[r²SCAN] trigonal N2 Ta1 W1 (No. 156): computed band gap = 0.00 eV
[PBE0@PBE] h-BN (P63/mmc), +1.5% uniaxial strain along [1-100], other dimensions held: computed band gap = 5.48 eV; vs observed: unstrained BN (hexagonal, P63/mmc): band gap = 5.97 eV (bulk)
[GGA-PBE] monoclinic ordered Ga₀.₈₇₅Al₀.₁₂₅P₀.₃₇₅As₀.₆₂₅ (No. 8), uniaxial ε_[001] = +3%, ε_⊥ = 0: computed band gap = 0.46 eV
[r²SCAN] ordered Ta₀.₅Nb₀.₅SSe, 2D sheet, strained -0.8% along both in-plane axes: computed band gap = 0.00 eV
[HSE06@PBE] zinc-blende indium(III) phosphide, (001)-plane biaxial strain: +2%, cell clamped out of plane: computed band gap = 0.76 eV; vs observed: unstrained InP (cubic (-43m), F-43m): band gap = 1.35 eV
[HSE03] orthorhombic ordered Ge₀.₅Si₀.₅O₂ (No. 65), uniaxial ε_[100] = +2.4%, ε_⊥ = 0: computed band gap = 4.17 eV
[HSE06@PBE] rhombohedral Ge1 N4 Si2 (No. 160), under 4 GPa pressure: computed band gap = 3.95 eV
[HSE06@PBE] HfO2 (P42/nmc), +1% biaxial strain in the (001) plane: computed band gap = 6.37 eV; vs observed: unstrained HfO2 (monoclinic, P21/c): band gap = 5.7 eV
[GGA-PBE] rhombohedral Ga1 O6 Sc3 (No. 146): computed band gap = 4.29 eV
[HSE06@PBE] trigonal Al1 B1 N1 P1 (No. 156), +1% biaxial strain parallel to (0001): computed band gap = 2.08 eV
[GGA-PBEsol] tetragonal ordered CsCl₀.₅Br₀.₅ (No. 123), +1.2% biaxial strain parallel to (001): computed band gap = 4.62 eV
[GLLB-SC] monoclinic ordered Hf₀.₅Zr₀.₅O₂ (No. 7), uniaxial ε_[001] = -2.4%, ε_⊥ = 0: computed band gap = 7.08 eV
[DFT-LDA] trigonal ordered Ga₀.₅Al₀.₅N (No. 156), +2% biaxial strain parallel to (0001): computed band gap = 2.15 eV
[GGA-PBEsol] trigonal C3 Ta2 Ti1 (No. 164), +3% [0001] uniaxial strain: computed band gap = 0.00 eV
[GGA-PBE] Na4I3Cl (Pm-3m): computed band gap = 3.81 eV
[HSE06@PBE] monoclinic C2 N2 S2 Sr1 (No. 15): computed band gap = 4.91 eV